Compound & Space group & System & Functional & Result \\
\hline
platinum boride (Pt$_{2}$B) & Fddd, No. 70 & neutral $\mathrm{Pt_{i}}$ defect, 24-atom cell, B-rich & PET-OMat-S (machine-learned potential) & defect formation enthalpy ΔH$_{f}$ 3.17 eV \\
zirconium nickel sulfide (Zr$_{2}$NiS$_{4}$) & Cm, No. 8 & neutral $\mathrm{v_{Zr}}$ defect (7-fold site), 35-atom cell & WC & computed energy gap between occupied and unoccupied states 0.000 eV \\
Ag-Cu-Al compound Ag$_{2}$Cu$_{3}$Al$_{8}$ & Cmmm, No. 65 & - & DFT-PBEsol & electronic DOS in a window of about ±0.4 eV centered on the Fermi energy 0.254 states/eV per atom \\
Ba-La-Co compound BaLa$_{2}$Co & R3m, No. 160 & - & DFT (r2SCAN) & formation energy 0.05 eV per atom \\